Within r²SCAN, rubidium difluorophosphate in Pnma is found to have an energy offset between the first and second valence bands of 0.00 eV.
Within r2SCAN+rVV10 shifted to the HSE06 gap, BaAg2GeTeS3 in P1 is found to have a computed optical absorption onset relative to E$_g$ of 1.03 eV, a direct absorption onset at α = 10 μm⁻¹ of 2.95 eV, a direct optical absorption coefficient α at λ = 589 nm of 0.51 per μm and a maximum theoretical PV efficiency for a 0.5-micrometer-thick absorber (direct absorption only) of 13.2 %.
Mg2NiIr3Si4 in P-4m2 was studied in r²SCAN, where its C11 equals 207 GPa, its C12 equals 134 GPa, its C13 equals 142 GPa, its C33 equals 301 GPa, its C44 equals 51.1 GPa and its C66 equals 71.4 GPa.
Within r2SCAN+rVV10, Cs$_2$B$_2$S$_7$ in C2/c is found to have an average volume per atom of 26.3 Å³ per atom.
BiGaSe in P3m1 was studied in r2SCAN+rVV10, where its Drude plasma frequency equals 5.09 eV, its Fermi-surface rms average of v$_F$ equals 13.2 ×10⁵ m/s, its interconnect figure of merit ρλ equals 25.0 ×10⁻¹⁶ Ω m², its ħω_p,min equals 0.25 eV, its maximum plasma frequency equals 6.23 eV and its resistivity scaling figure of merit ρλ for the best axis equals 16.7 ×10⁻¹⁶ Ω m².
HfTiF6 in R-3m was studied in r2SCAN+U, where its V$_{zz}$(Hf) equals 0.67 ×10²¹ V/m², its η$_Q$(Hf) equals 0.01, its absolute value of the nuclear quadrupole coupling constant of hafnium equals 54.4 MHz, its max. NQR freq. (Hf) equals 11.7 MHz, its V$_{zz}$(Ti) equals 5.44 ×10²¹ V/m² and its η$_Q$(Ti) equals 0.00.
Within r2SCAN+rVV10, Na3PrY2Te6 in C2/m is found to have a closest Y–Te contact distance of 3.09 Å, a closest Na–Te contact distance of 3.17 Å and a closest Pr–Te contact distance of 3.18 Å.
YAuTe$_2$ in Cm was studied in r2SCAN+rVV10, where its bulk elastic modulus equals 33 GPa.
Within r²SCAN, Sr$_2$Ni$_5$Ge$_4$ in C2/m is found to have an orbital-resolved DOS at E$_F$ for Sr 4d (eV⁻¹ per Sr atom) of 0.32, an orbital-resolved DOS at E$_F$ for Ni 3d (eV⁻¹ per Ni atom) of 0.57, an orbital-resolved DOS at E$_F$ for Ge 4s (eV⁻¹ per Ge atom) of 0.037 and an orbital-resolved DOS at E$_F$ for Ge 4p (eV⁻¹ per Ge atom) of 0.38.
Within r²SCAN, the 193Ir Mössbauer spectrum of ZrIr$_4$Si$_2$ in Pnma is found to have a ⟨δ⟩ relative to Ir metal of -0.23 mm/s.
Ca$_3$Fe$_2$(SeO$_3$)$_6$ in R$\bar{3}$c was studied in r2SCAN+U, where its average Bader volume of Ca equals 12.1 Å^3, its average Bader volume of Fe equals 7.6 Å^3, its average Bader volume of Se equals 15.8 Å^3 and its average Bader volume of O equals 14.6 Å^3.
La$_3$ZnAl in Cmcm was studied in r²SCAN, where its orbital-resolved DOS at E$_F$ for La 5d (eV⁻¹ per La atom) equals 0.72, its orbital-resolved DOS at E$_F$ for La 4f (eV⁻¹ per La atom) equals 0.10, its orbital-resolved DOS at E$_F$ for Zn 3d (eV⁻¹ per Zn atom) equals 0.009 and its orbital-resolved DOS at E$_F$ for Al 3p (eV⁻¹ per Al atom) equals 0.38.
Within r2SCAN+rVV10 shifted to the HSE06 gap, C$_5$H$_{15}$NO$_6$P$_2$ in P$\bar{1}$ is found to have a static refractive index n(0) of 1.58, an electronic dielectric constant of 2.49, an optical constant n at 589 nm of 1.59, a zero-frequency electronic birefringence Δn(0) of 0.021, a Δn at 589 nm of 0.021 and an Abbe number of 77.
Ba$_2$MgZn$_4$Ge$_3$ in P$\bar{4}$m2 was studied in r²SCAN, where its Drude plasma frequency equals 3.23 eV, its Fermi-surface rms average of v$_F$ equals 5.52 ×10⁵ m/s, its interconnect figure of merit ρλ equals 28.5 ×10⁻¹⁶ Ω m², its ħω_p,min equals 1.94 eV, its maximum plasma frequency equals 3.72 eV and its resistivity scaling figure of merit ρλ for the best axis equals 22.1 ×10⁻¹⁶ Ω m².
Within r²SCAN, MnGaSn in I4/mmm is found to have an electronic DOS at the Fermi energy of 0.45 per eV per atom.
Within r²SCAN, ZrAg2 in Cmcm is found to have a d$_{NN}$(Ag–Ag) of 2.91 Å and a closest Zr–Ag contact distance of 2.93 Å.